Calculations on a silicon vacancy near the interface between SiO₂ and Si₀.₇₅Ge₀.₂₅(110) strained to the Si lattice (d_int = 0.8 Å in Si₀.₇₅Ge₀.₂₅ (interface #1), 1NN shell: 1 O, 3 Si) with HISS (remark: one site in one model; includes a wider rearrangement of the stack; a charge may be bound only by the small cell; the same calculation in HSE06 missed its lab check) yield a +1/0 trap level above the Si₀.₇₅Ge₀.₂₅ valence band edge of 0.10 eV and a 0/-1 trap level above the Si₀.₇₅Ge₀.₂₅ valence band edge of 0.81 eV.